DFT results

compound & symmetry & method & remark & ΔE$_{mix}$ vs. P2/m Na$_{2}$YBiSe$_{4}$ and P2/m Na$_{2}$YBiTe$_{4}$ [meV per atom] \\
\hline
Na$_{2}$YBiTe$_{3}$Se & No. 6 & LDA & doubtful: it includes the strain energy of another functional's geometry & 3.938 \\